Simulation summary

Compound  Space group  System  Method  Result
Mn2FePtNi12  No. 47  -  PET-OMat-S (machine-learned potential)  average volume per atom 11.4 Å³/atom
CdSn2ZnO4  No. 99  external pressure of 1.5 GPa  PBE+D3(BJ)  ΔV/V -4.348 %